Simulation summary

Task: estimate the HISS result for near-interfacial V_O in an amorphous Al2O3/InGa3Zn2O8 bilayer, both layers amorphous (within non-crystalline InGa3Zn2O8, 2.6 Å from interface no. 1) (remark: one site in one model; shallow levels aren't counted; includes a wider rearrangement of the stack; a lower structure may be missing).
Answer: stable defect charge at EF − EV = 0, with EV that of a-InGa3Zn2O8 2 e and defect charge state with the Fermi level at the conduction band edge of amorphous InGa3Zn2O8 0.00 e

Q: What does TASK give for near-interfacial V_O in an amorphous HfO2/InGa3Zn2O8 bilayer, both layers amorphous (site in the amorphous HfO2 film, 5.5 Å off interface 2, CN = 4 (Hf)) (remark: one site in one model; shallow levels aren't counted; a nearby site is lower; a lower state of another sort isn't counted; a lower structure may be missing)?
A: The stable defect charge at EF − EV = 0, with EV that of a-InGa3Zn2O8 is 2 e and the defect charge state with the Fermi level at the conduction band edge of amorphous InGa3Zn2O8 is 1 e.